First-principles data

- polar orthorhombic HfO2 [Pca21], titanium incorporated on the hafnium sublattice, charge +1, spin 1/2, about C1 symmetry, nucleus: O with 1 Ti at 1.89 Å and 2 Hf at 2.22 to 2.52 Å, 2.29 Å from the atom with the most spin: DD-PBE0 on HSE06 geometries (remark: a lower, rearranged state exists; the electron may be partly the host's own) isotropic part of the ¹⁷O hyperfine tensor -40.7 MHz, A_dip(¹⁷O) (A∥ = A_iso + 2A_dip) -60.0 MHz, nuclear quadrupole coupling constant of ¹⁷O -5.77 MHz, net unpaired spin inside the atomic Voronoi polyhedron 0.377 electrons